Simulation summary

Formula, Case, Method, Remark, Result
a-In–Ga–Zn–O with cation ratio In:Ga:Zn = 1:4:1, "Ga atom (bonded to 5 O; 2.63 Å from the defect) at interstitial H (charge +1; as a hydroxyl; nearest metals Ga at 2.5 Å, Ga at 2.6 Å, Ga at 2.6 Å, Ga at 3.1 Å and Ga at 3.2 Å)", LAK on r2SCAN geometries, such values missed their lab check; a learned potential made the glass, gallium-71 quadrupolar coupling C_Q 22.0 MHz
non-crystalline Ga-Zn oxide of metal composition Ga:Zn = 5:1, "Ga atom (bonded to 4 O at 1.81 to 1.88 Å) (the 2nd highest in coupling of 3 such), non-defective cell, melt-quench realization 5", r²SCAN, such values missed their lab check; a learned potential made the glass, gallium-71 quadrupolar coupling C_Q 16.9 MHz; quadrupole asymmetry parameter η 0.50
a-In–Ga–Zn–O with cation ratio In:Ga:Zn = 2:3:1, "Ga atom (bonded to 4 O; 2.57 Å from the defect) at interstitial H (charge -1; as a hydroxyl; nearest metals Ga at 2.6 Å, Ga at 2.6 Å, Ga at 2.8 Å, Ga at 3.4 Å and Zn at 3.4 Å)", LAK on r2SCAN geometries, "such values missed their lab check; a learned potential made the glass; it may ionize in a larger cell; metals trap two of the electrons, and in HSE06 such forms are almost never as stable as charge +1", gallium-71 quadrupolar coupling C_Q -12.0 MHz
a-In–Ga–Zn–O with cation ratio In:Ga:Zn = 1:2:1, "Ga atom (bonded to 4 O at 1.82 to 1.88 Å) (the higher in coupling of 2 such), non-defective cell, melt-quench realization 7", HSE06 on r2SCAN geometries, such values missed their lab check; a learned potential made the glass, gallium-71 quadrupolar coupling C_Q 19.2 MHz
amorphous Ga2O3, "Ga atom (bonded to 4 O; 3.20 Å from the defect) at an O vacancy holding one H (charge -1; as H on metal; the missing O was bonded to 3 Ga; nearest metals Ga at 1.6 Å, Ga at 1.9 Å, Ga at 2.1 Å, Ga at 3.2 Å and Ga at 3.4 Å)", LAK on r2SCAN geometries, such values missed their lab check; a learned potential made the glass; metals trap two of the electrons, gallium-71 quadrupolar coupling C_Q 11.3 MHz
non-crystalline Ga-Zn oxide of metal composition Ga:Zn = 1:1, "Ga atom (bonded to 4 O at 1.84 to 1.89 Å), non-defective cell, melt-quench realization 3", r²SCAN, such values missed their lab check; a learned potential made the glass, gallium-71 quadrupolar coupling C_Q 10.8 MHz; quadrupole asymmetry parameter η 0.85
non-crystalline Ga-Zn oxide of metal composition Ga:Zn = 1:5, "Ga atom (bonded to 4 O; 2.49 Å from the defect) at an O vacancy holding two H (charge +2; as one H on metal and a hydroxyl; the missing O was bonded to 4 Zn; nearest metals Zn at 1.9 Å, Zn at 2.0 Å, Zn at 2.4 Å, Zn at 2.7 Å and Zn at 3.5 Å)", LAK on r2SCAN geometries, "such values missed their lab check; a learned potential made the glass; the sign means little, as η is near 1", gallium-71 quadrupolar coupling C_Q 14.6 MHz
non-crystalline Ga-Zn oxide of metal composition Ga:Zn = 2:1, "Ga atom (bonded to 4 O; 3.09 Å from the defect) at interstitial H (charge +1; as a hydroxyl; nearest metals Ga at 2.3 Å, Zn at 2.5 Å, Zn at 2.5 Å, Ga at 2.9 Å and Ga at 3.1 Å)", HSE06 on r2SCAN geometries, such values missed their lab check; a learned potential made the glass, gallium-71 quadrupolar coupling C_Q 19.4 MHz
amorphous In-Ga oxide (In:Ga = 2:1), "Ga atom (neighbours O at 1.80, 1.84, 1.86 and 1.94 Å; nearest metal In at 3.11 Å; 3.66 Å from the defect) at an O vacancy (charge +2; the missing O was bonded to 4 In; nearest metals In at 1.8 Å, In at 2.3 Å, In at 2.5 Å, In at 2.8 Å and Ga at 3.5 Å)", r²SCAN, such values missed their lab check; a learned potential made the glass; includes a lasting rearrangement of the glass, gallium-71 quadrupolar coupling C_Q -20.1 MHz; quadrupole asymmetry parameter η 0.82
non-crystalline In-Ga oxide of metal composition In:Ga = 1:5, "Ga atom (with a share of the trapped electrons; neighbours O at 1.86, 1.89 and 1.91 Å; nearest metal Ga at 2.38 Å; 1.63 Å from the defect) at an O vacancy holding one H (charge -1; as H on metal; the missing O was bonded to 1 In and 2 Ga; nearest metals Ga at 1.4 Å, Ga at 1.6 Å, In at 2.4 Å, Ga at 2.8 Å and Ga at 3.4 Å)", HSE06 on r2SCAN geometries, "such values missed their lab check; a learned potential made the glass; metals trap two of the electrons, and in HSE06 such forms are almost never as stable as charge +1; the sign means little, as η is near 1", gallium-71 quadrupolar coupling C_Q -19.2 MHz; quadrupole asymmetry parameter η 0.94
a-In–Ga–Zn–O with cation ratio In:Ga:Zn = 1:3:6, "Ga atom (bonded to 4 O; 3.85 Å from the defect) at an O vacancy (charge +2; the missing O was bonded to 4 Zn; nearest metals Zn at 2.4 Å, Zn at 2.8 Å, Zn at 3.0 Å, Zn at 3.1 Å and Ga at 3.6 Å)", r²SCAN, such values missed their lab check; a learned potential made the glass; includes a lasting rearrangement of the glass, gallium-71 quadrupolar coupling C_Q 25.8 MHz; quadrupole asymmetry parameter η 0.55
a-In–Ga–Zn–O with cation ratio In:Ga:Zn = 3:1:1, "Ga atom (bonded to 4 O at 1.82 to 1.89 Å) (the lower in coupling of 2 such), non-defective cell, melt-quench realization 8", r²SCAN, such values missed their lab check; a learned potential made the glass, gallium-71 quadrupolar coupling C_Q -18.3 MHz; quadrupole asymmetry parameter η 0.34
amorphous Ga-Zn oxide (Ga:Zn = 1:2), "Ga atom (bonded to 4 O; 2.55 Å from the defect) at interstitial H (charge -1; as H on metal; nearest metals Ga at 1.5 Å, Ga at 2.6 Å, Zn at 2.9 Å, Zn at 3.0 Å and Ga at 3.1 Å)", HSE06 on r2SCAN geometries, such values missed their lab check; a learned potential made the glass; usually not the lowest form at this charge; includes a lasting rearrangement of the glass, gallium-71 quadrupolar coupling C_Q 8.6 MHz
a-In–Ga–Zn–O with cation ratio In:Ga:Zn = 1:1:2, "Ga atom (bonded to 4 O; 3.51 Å from the defect) at an O vacancy (charge 0; the missing O was bonded to 2 Ga and 1 Zn; nearest metals Zn at 1.5 Å, Ga at 1.8 Å, Ga at 2.1 Å, Zn at 3.1 Å and Zn at 3.3 Å)", r²SCAN, such values missed their lab check; a learned potential made the glass; includes a lasting rearrangement of the glass, gallium-71 quadrupolar coupling C_Q -21.6 MHz; quadrupole asymmetry parameter η 0.47
non-crystalline In-Ga oxide of metal composition In:Ga = 1:1, "Ga atom (bonded to 4 O at 1.84 to 1.87 Å), non-defective cell, melt-quench realization 5", HSE06 on r2SCAN geometries, such values missed their lab check; a learned potential made the glass, gallium-71 quadrupolar coupling C_Q -19.8 MHz
non-crystalline In-Ga oxide of metal composition In:Ga = 1:2, "Ga atom (bonded to 4 O; 2.94 Å from the defect) at interstitial H (charge -1; as H on metal; nearest metals Ga at 1.7 Å, In at 1.9 Å, In at 2.4 Å, Ga at 2.9 Å and Ga at 3.4 Å)", r²SCAN, "such values missed their lab check; a learned potential made the glass; usually not the lowest form at this charge; the sign means little, as η is near 1", gallium-71 quadrupolar coupling C_Q 9.8 MHz; quadrupole asymmetry parameter η 0.91